DFT results

[DFT-r2SCAN] double perovskite LiLa2SbO6: formation energy = -2.87 eV/atom
[DD-r2SCANH] Al10Si2O19 [Pm]: excess of the least direct gap over the band gap by DD-r2SCANH = 0.01 eV
[DFT-r2SCAN] Heusler Ni2HfAl [Fm-3m], neutral Ni vacancy, Ni-rich: formation energy = 0.95 eV
[DFT-r2SCAN] Zn2GeAs4(101) [Pnma]: surface energy = 0.53 J/m2
[r2SCAN, against HSE06's band edges] monoclinic AlNbO4 [C2/m], Cr on Al's site: defect's donor level, below the conduction-band bottom = 3.02 eV, defect's deepest level, from the nearer band edge = 2.10 eV
[r2SCAN+U] Ce2FeO5 [Pnma]: formation energy = -3.13 eV/atom
[the study of a defect (r2SCAN, against HSE06's band edges)] Be2SnSiAs4 [I-4], Zr(Sn) center: defect's formation energy in mid-gap, under the growth that favours it = 1.72 eV, defect's formation energy in mid-gap on its cheapest site, under the growth that favours it = 1.72 eV
[DFT-PBEsol] ScC [Pnma], (210) surface: surface energy = 1.71 J/m2
[a learned potential (on structures that it relaxed and DFT didn't)] HoTcAl [Imma], ion: Tc, by: vacancy, directions: 1: migration barrier for Tc by vacancies along the easiest path, by a learned potential = 1.33 eV
[the study of doping limits (r2SCAN, against HSE06's band edges)] wolframite InNbO4: n-type doping limit below the conduction-band bottom = 0.26 eV
[DFT-r2SCAN] AgRhS2 [P21/m], V(Ag)⁰ center, Ag-rich limit: formation energy = 1.05 eV
[DFT-r2SCAN] hR6-CaSi2(10-17): work function = 3.71 eV
[DFT-r2SCAN] Gd3Al [Pm-3m]: shear modulus = 33 GPa, Young's modulus = 82 GPa
[r2SCAN+rVV10] In31NbTe16Se32 [Cm] (remark: the magnetic order is undecided): magnetic moment = 0.03 μB/atom
[r2SCAN+rVV10] Y6BiS4 [Cmcm]: bulk modulus = 85 GPa
[DFT-r2SCAN] ScCu [Pnma], (001) surface: work function = 3.51 eV